{"compound": "PbHg5Se6", "space_group": "C2/m", "method": "BEEF-vdW", "lowest optical phonon at the zone centre (negative if imaginary) [cm⁻¹]": -38.88}
{"compound": "PdCo6", "space_group": "C2/m", "method": "EAM (force field)", "lowest optical phonon at the zone centre (negative if imaginary) [cm⁻¹]": 96.65}
{"compound": "In3B5N5As3", "space_group": "P3m1", "method": "OFR2", "remark": "doubtful: it includes the strain energy of another functional's geometry", "formation energy [eV per atom]": 0.4}
{"compound": "Sr2Si3", "space_group": "Cmcm", "system": "under biaxial strain of -2.4% in the (001) plane", "method": "PBEsol", "energy relative to the unstrained cell [meV/atom]": 8.035, "mean in-plane stress, positive in tension [GPa]": -2.301}
{"compound": "KMg4As3", "space_group": "R-3m", "system": "on the lattice of KMg4Sb3", "method": "r2SCAN", "electron effective mass [electron masses]": 0.13}
{"compound": "NiAgCu2In2", "space_group": "P3m1", "method": "WC", "formation energy [eV per atom]": 0.0}
{"compound": "GeSc2Te4", "space_group": "I-4", "system": "lattice parameters set to GeIn2Te4 values", "method": "PBEsol", "electron effective mass [electron masses]": 0.74}
{"compound": "Ti2Co3Al3", "space_group": "P4mm", "method": "r2SCAN", "formation energy [eV per atom]": -0.3}
{"compound": "cinnabar (HgS)", "system": "shear strain of +4.5% between the [1-100] and [11-20] directions", "experiment": "unstrained HgS (α (cinnabar, hexagonal), P3121): band gap 2.0 eV", "method": "QSGW", "calculated band gap [eV]": 3.0}
{"compound": "ScNbRuIn", "space_group": "P4mm", "system": "uniaxial strain ε = -0.8% along [100]", "method": "PET-OMat-S (machine-learned potential)", "volume [Å³ per atom]": 19}
{"compound": "CrMg6", "space_group": "Fm-3m", "method": "r2SCAN", "remark": "not the ground state", "calculated band gap [eV]": 0.0}
{"compound": "Ta6PdPt", "space_group": "Pm-3", "method": "revTPSS", "density of states within about 0.2 eV of the Fermi level [states/eV per atom]": 1.047}
{"compound": "Lu3AlO6", "space_group": "Cmc21", "system": "under biaxial strain of +3.6% in the (100) plane, other dimensions fixed", "method": "PBEsol", "electron effective mass [electron masses]": 0.35}
{"compound": "SrCa2In2As4", "space_group": "P-1", "system": "P-1-ordered", "method": "B3PW91", "remark": "doubtful: it includes the strain energy of another functional's geometry", "energy relative to the C2/m order [meV/atom]": 18.23}
{"compound": "C5H5NO", "space_group": "P41212", "system": "at a pressure of 4 GPa", "method": "r2SCAN+D3(BJ)", "remark": "doubtful", "electron effective mass [electron masses]": 2.27}
{"compound": "Mg3Hg3S4Te2", "space_group": "P3m1", "method": "PBEsol", "volume [Å³ per atom]": 27}
{"compound": "Mo4Te7Se", "space_group": "Cm", "system": "under biaxial strain of -3.6% in the (100) plane", "method": "r2SCAN+rVV10", "remark": "doubtful", "electron effective mass [electron masses]": 0.43}
{"compound": "PdZnO2", "space_group": "R-3m", "system": "shear strain of +5.4% between the [1-100] and [0001] directions", "method": "PBEsol", "density of states within about 0.2 eV of the Fermi level [states/eV per atom]": 0.676, "mean Fermi velocity [10⁵ m/s]": 3.742, "energy relative to the unstrained cell [meV/atom]": 4.913, "shear stress [GPa]": 2.506}
{"compound": "PbMoO4", "space_group": "I41/a", "system": "at a pressure of 16 GPa", "method": "DD-RSH-CAM", "calculated band gap [eV]": 3.1}
{"compound": "CrPt4", "space_group": "P-1", "system": "under biaxial strain of -3.6% in the (100) plane", "method": "PBEsol", "longest distance from Pt to its first shell of neighbours [Å]": 2.862, "strain normal to the (100) plane [%]": 4.176}
{"compound": "Nb5Ge", "space_group": "P-62m", "method": "LDA", "remark": "doubtful: it includes the strain energy of another functional's geometry", "formation energy [eV per atom]": 0.1}
{"compound": "Ru3AgCu4", "space_group": "Cm", "method": "r2SCAN", "volume [Å³ per atom]": 13}
{"compound": "Fe2CoPd3Ni2", "space_group": "R3m", "system": "at a pressure of 3 GPa", "method": "PBEsol", "volume [Å³ per atom]": 12}
{"compound": "B1 GaP", "experiment": "GaP (cubic, F-43m): bulk modulus 89 GPa", "method": "GAM", "bulk modulus [GPa]": 72}